DFT results

Formula & Symmetry & Case & Functional & Density of states N(E) averaged over approximately E$_F$ ± 0.4 eV [states/eV per atom] \\
\hline
CaNi$_3$Si$_2$ & #191 & silicon-site germanium (Ge$_{Si}$), 1 in 12 & DFT (LDA) & 0.567 \\